First-principles data

hexagonal Na2CO3 was studied in evGW0@PBEsol, where its calculated VBM–CBM gap equals 6.4 eV.